Calculated properties

According to LDA, MgTiGa2 (P4/mmm) (remark: without LO-TO splitting) has a maximum zone-center phonon frequency (no LO-TO splitting) of 331 cm⁻¹.
According to PET-OMat-S (machine-learned potential), NiIr7 (Fm-3m) has a lowest zone-centre optic mode frequency (negative when imaginary) of 83.65 cm⁻¹.